Zr2CoGe in P21/m; SevenNet-0 (machine-learned potential); V/N 18.1 Å3/atom